First-principles data

ordered Hg$_{0.5}$Cd$_{0.5}$SiAs$_2$ in I-4 was studied in r2SCAN with spin-orbit coupling, where its valley splitting at the valence band maximum (r2SCAN) equals 0.000 meV.